DFT results

compound	symmetry	case	measured	method	remark	result
orthorhombic BaSi2	Pnma	Fe substituting for Si (site 1 of 3), 1 in 32	undoped BaSi2 (orthorhombic BaSi2 type, Pnma): band gap = 1.3 eV (300 K, indirect)	r2SCANh	-	calculated largest energy gap near the Fermi level 0.888 eV; calculated energy gap between occupied and unoccupied states 0.888 eV; net μ_spin per cell 4 Bohr magnetons; largest local magnetic moment (spin contribution) 3.195 Bohr magnetons
NaIrS2	R-3m	Sb_S, site fraction 1/26	-	r2SCAN+rVV10	doubtful: the cells may be in different spin or electronic states, so their differences needn't come from the stated change	calculated largest energy gap near the Fermi level 1.256 eV; calculated energy gap between occupied and unoccupied states 0.000 eV